First-principles data

crystal	symmetry	case	method	result
SrPtCu4	P-6m2	-	HISS+SOC	density of states within about 0.2 eV of the Fermi level 0.245 states/eV per atom
delafossite PdCoO2	-	ε_biax = -1.6% in the (10-10) plane	LDA	density of states within about 0.2 eV of the Fermi level 0.169 states/eV per atom; mean Fermi velocity 5.085 10⁵ m/s
ScAlRh2	Fm-3m	-	MS2	density of states within about 0.2 eV of the Fermi level 0.115 states/eV per atom
WPt3In2	P4/mmm	constrained to the WNi3In2 lattice	r²SCAN	density of states within about 0.2 eV of the Fermi level 0.489 states/eV per atom
La3SnC	I4mm	-	HSE	density of states within about 0.2 eV of the Fermi level 0.666 states/eV per atom
CoB (cobalt monoboride)	Pnma	-	r2SCAN+rVV10	density of states within about 0.2 eV of the Fermi level 0.186 states/eV per atom
WMoN2	Amm2	-	mTASK	density of states within about 0.2 eV of the Fermi level 0.491 states/eV per atom
Z-phase NbCrN	-	sheared by +4.5% between the [100] and [001] axes	GGA-PBEsol	density of states within about 0.2 eV of the Fermi level 0.382 states/eV per atom; energy relative to the unstrained cell 8.856 meV/atom; shear stress 5.739 GPa
SnWSSe3	P3m1	-	TM	density of states within about 0.2 eV of the Fermi level 0.125 states/eV per atom
La3Te2S	P-3m1	under an applied pressure of 2 GPa	SCAN+rVV10	density of states within about 0.2 eV of the Fermi level 0.626 states/eV per atom
MoP (molybdenum phosphide)	P-6m2	ε_biax = -1% in the (11-20) plane	GGA-PBEsol	density of states within about 0.2 eV of the Fermi level 0.389 states/eV per atom; mean Fermi velocity 6.240 10⁵ m/s; Drude plasma energy (mean over directions) 5.589 eV; resistivity times mean free path, ρλ (mean over directions) 10.89 10⁻¹⁶ Ω m²; energy relative to the unstrained cell 4.264 meV/atom; mean in-plane stress, positive in tension -4.890 GPa
Ga3InNAs3	Amm2	-	BEEF-vdW	density of states within about 0.2 eV of the Fermi level 0.249 states/eV per atom
LaPdMnGe2	I-4m2	under an applied pressure of 20 GPa	GGA-PBEsol	density of states within about 0.2 eV of the Fermi level 0.764 states/eV per atom; spin polarisation near the Fermi level -2.12 %; largest spin moment on one atom 2.820 μB
BaLaTi2O5	P4/mmm	-	r²SCAN	density of states within about 0.2 eV of the Fermi level 0.377 states/eV per atom
Hf3IrAl3Si2	P-62m	-	rVV10	density of states within about 0.2 eV of the Fermi level 0.629 states/eV per atom
Ti4GaSn	P-6m2	-	LDA	density of states within about 0.2 eV of the Fermi level 1.065 states/eV per atom